First-principles data

- LaPtNiAl [R3m], neutral Ni on the Pt site (NiPt), vs. pure elements, 32 atoms/cell: hybrid DFT (HSE06) (remark: doubtful: it includes the strain energy of another functional's geometry) formation energy 1.60 eV
- Pt5AlSn [P4/mmm], neutral Sn-on-Pt antisite (12-fold site), 28-atom cell, from the pure elements: DFT (r2SCAN) formation energy 0.27 eV
- La2Pd4InAl3 [C222], neutral Pd vacancy (VPd) (site 2 of 3), vs. pure elements, 30 atoms/cell: SevenNet-l3i5 (machine-learned potential) (remark: doubtful: it relaxed to a cell whose proportions differ from the given one's by over 8%) formation energy 1.76 eV
- Pb5HgTe6 [C2/m], neutral Te vacancy (VTe) (site 2 of 2), vs. pure elements, 36 atoms/cell: DFT-PBEsol (remark: doubtful: the cell's symmetry or starting geometry may have kept it from a lower structure) formation energy 1.30 eV
- GdAl3C3 [P6_3/mmc], neutral C on the Al site (CAl) (3-fold site), vs. pure elements, 42 atoms/cell: DFT-PBEsol formation energy 4.03 eV
- CaRhGe2 [C2/m], neutral Ge vacancy (VGe) (site 3 of 3), vs. pure elements, 32 atoms/cell: DFT (r2SCAN) formation energy 1.58 eV
- YPd2Si [P6_3/mmc], neutral Si vacancy (VSi), vs. pure elements, 32 atoms/cell: MS1 (remark: doubtful: it includes the strain energy of another functional's geometry) formation energy 2.42 eV
- Sc3Ru3Ge2Si [P-62m], neutral Sc vacancy (VSc), vs. pure elements, 27 atoms/cell: PET-OMat-S (machine-learned potential) formation energy 3.20 eV
- K2As3 [Fmmm], neutral As vacancy (site 1 of 2), 30-atom cell, K-rich: PET-OMat-S+D3(BJ) (machine-learned potential) formation energy -0.21 eV
- ordered In0.5Ga0.5As [Pmm2], neutral As on the Ga site (AsGa) (site 1 of 2), vs. pure elements, 24 atoms/cell: BEEF-vdW (remark: doubtful: it includes the strain energy of another functional's geometry) formation energy 2.00 eV
- KInO2 [R-3m], neutral K self-interstitial (K_i), vs. pure elements, 28 atoms/cell: DFT (r2SCAN) formation energy 4.67 eV
- copper(I) telluride [C2/m], neutral Cu self-interstitial (Cu_i), Cu-rich case, periodic cell with 24 atoms: rVV10 formation energy 0.63 eV
- YScAgIn [F-43m], neutral In-on-Ag antisite, 32-atom cell, from the pure elements: DFT (r2SCAN) formation energy -0.31 eV
- BaAg6In6 [C2/m], neutral Ba on the In site (BaIn) (site 3 of 3), vs. pure elements, 26 atoms/cell: r2SCAN+SOC (remark: doubtful: it includes the strain energy of another functional's geometry) formation energy 0.88 eV
- RhZn7 [Fm-3m], neutral Zn vacancy (VZn) (next to 12 Zn), Rh-rich case, periodic cell with 32 atoms: DFT (r2SCAN) formation energy -0.21 eV
- SrZrPd2 [P4/mmm], neutral Sr vacancy (VSr), vs. pure elements, 32 atoms/cell: hybrid DFT (HSE06) (remark: doubtful: it includes the strain energy of another functional's geometry) formation energy 0.68 eV
- Al7P3As3Sb [Imm2], neutral As vacancy (VAs) (site 3 of 3), vs. pure elements, 28 atoms/cell: PET-OMat-S (machine-learned potential) formation energy 3.61 eV
- ordered CdS0.5Te0.5 [R3m], neutral Cd on the Te site (CdTe) (site 2 of 4), vs. pure elements, 48 atoms/cell: DFT (r2SCAN) (remark: doubtful) formation energy 3.11 eV
- Ag3GaAl2 [Pmmn], neutral Al vacancy, 24-atom cell, from the pure elements: PET-OMat-S (machine-learned potential) formation energy 0.47 eV
- K2BaTa3O9 [P-3m1], neutral K vacancy (VK), vs. pure elements, 30 atoms/cell: rVV10 (remark: doubtful: it includes the strain energy of another functional's geometry) formation energy 1.78 eV
- HfSnSi2O8 [Cmmm], neutral Hf on the Sn site (HfSn), vs. pure elements, 48 atoms/cell: DFT (r2SCAN) (remark: doubtful: it includes the strain energy of another functional's geometry) formation energy -5.85 eV
- Al2PAs [C2/m], neutral Al vacancy (next to 2 Al, 2 As and 4 P), 32-atom cell, from the pure elements: DFT-PBEsol (remark: doubtful) formation energy 1.74 eV
- Mg3Ni4P4 [C2/m], neutral Ni on the Mg site (NiMg) (6-fold site), vs. pure elements, 33 atoms/cell: PET-OMat-S (machine-learned potential) formation energy 1.09 eV
- Hf2Ti4In2C [I4/mmm], neutral In on the Ti site (InTi), vs. pure elements, 36 atoms/cell: PET-OMAD-S (machine-learned potential) (remark: doubtful: it relaxed to a cell whose proportions differ from the given one's by over 8%) formation energy 1.07 eV
- Ti2AlO [P6_3/mmc], neutral O vacancy (VO), vs. pure elements, 32 atoms/cell: SevenNet-0 (machine-learned potential) formation energy 5.11 eV
- Cs2PdI2Br4 [I4/mmm], neutral Cs vacancy, 36-atom cell, from the pure elements: SevenNet-0 (machine-learned potential) formation energy 3.39 eV
- Fr2Ni3S4 [Fmmm], neutral Fr vacancy (VFr), vs. pure elements, 36 atoms/cell: DFT-PBEsol formation energy 2.21 eV
- TlHfS2F [P21/m], neutral S vacancy (2-fold site), 30-atom cell, from the pure elements: vdW-DF3-opt2 (remark: doubtful: it includes the strain energy of another functional's geometry) formation energy 3.99 eV
- As2SSe2 [R-3m], neutral Li in an interstitial position (Li_i), vs. pure elements, 35 atoms/cell: r2SCAN+D3(BJ) formation energy -1.00 eV
- SrMgAg5 [I-4m2], neutral Sr interstitial, 28-atom cell, from the pure elements: DFT-PBEsol formation energy 3.90 eV
- Ca2Au3InAl4 [P-4m2], neutral In-on-Au antisite (4-fold site), 30-atom cell, from the pure elements: BEEF-vdW (remark: doubtful: it includes the strain energy of another functional's geometry) formation energy 1.02 eV
- Ta2Pd9Zn [P4/mmm], neutral Ta vacancy, 24-atom cell, from the pure elements: hybrid DFT (HSE06) (remark: doubtful: it includes the strain energy of another functional's geometry) formation energy 3.19 eV